Task: estimate the GGA-PBEsol result for a neutral Au vacancy defect in a sheet of AuInSe2 (simulation box of 36 atoms) (remark: doubtful).
Answer: work function 4.62 eV

Task: estimate the r²SCAN result for the (0001) surface of ilmenite NiTiO3 in R-3 (13.6 Å film) (remark: not the ground state).
Answer: net moment 0.40 μB/atom

Q: What does GGA-PBE give for a (10-10)-oriented PbSnS2 surface in R-3m, No. 166 (7.1 Å thick layer) (remark: doubtful: it includes the strain energy of another functional's geometry)?
A: The surface energy is 0.34 J/m2.

Task: estimate the GGA-PBEsol result for a neutral Li-on-Na antisite in NaLiTaNbO6 in R3 (40-atom cell).
Answer: mean outward shift of the defect site's first shell of neighbours -0.079 Å and largest shift of a host atom 0.134 Å

Task: estimate the GGA-PBEsol result for MgGeO3 in C2/m, No. 12.
Answer: hole mass (harmonic mean over directions) 2.929 m_e

Task: estimate the rev-vdW-DF2 result for LaFe4P12 in Im-3, No. 204 (remark: doubtful).
Answer: density of states within about 0.4 eV of the Fermi level 0.297 states/eV per atom

Task: estimate the r2SCAN+D3(BJ) result for a neutral Se vacancy defect (next to 3 Sn) in SnPtSe4 in P-3m1, No. 164 (24-site supercell, all Δμ = 0 relative to the elemental phases).
Answer: defect formation energy 1.66 eV

Task: estimate the WC result for the (110) surface of L10 FePt in P4/mmm (5.7 Å film).
Answer: net moment 1.75 μB/atom

Q: What does GGA-PBEsol give for ordered Ta0.5Nb0.5C in R-3m, No. 166?
A: The lattice constant a is 3.143 Å, the lattice constant c is 15.40 Å, the density is 11.26 g/cm³, the mean distance to the nearest neighbour is 2.217 Å and the shortest distance between two atoms is 2.212 Å.

Q: What does HSE06@PBE give for the (10-10) surface of PbCdSSe in P63mc (7.1 Å film)?
A: The calculated band gap is 2.30 eV.

Task: estimate the GGA-PBEsol result for N at a substitutional site in a sheet of C (3.12% N-doped, at an in-plane biaxial strain of +1.5%).
Answer: height between the outermost atoms 0.000 Å, mean distance from the doped site to its 3 nearest neighbours 1.433 Å and change in area per atom 0.000 %

Q: What does PET-OMat-S (machine-learned potential) give for Hf on the Zr site in ordered BaZr0.5Ti0.5O3 in P4mm, No. 99 (1/4 substitution)?
A: The substitution energy is -0.40 eV.